DFT results

CsMnFeTe3 (C2221) was studied in HSE06 hybrid DFT, where its computed band gap E_g equals 1.13 eV.
Within GGA-PBE, tetragonal Be2SiO4 (I-42d) is found to have a ρ of 3.14 g/cm3, a signed distance to the hull of all other phases (positive above) of 81 meV atom⁻¹ and a crystal binding energy relative to isolated atoms of 6.18 eV atom⁻¹. When Be2SiO4 (phenacite, R-3) is measured, the density is 2.96 g/cm³ (298 K, X-ray diffraction).
Within HSE06 hybrid DFT, monoclinic Rb3YCl6 (P21/c) is found to have a computed band gap E_g of 6.55 eV.
Within r2SCAN meta-GGA, orthorhombic BaSrScAlTe5 (Cmc21) is found to have a heat of formation of -1.49 eV atom⁻¹.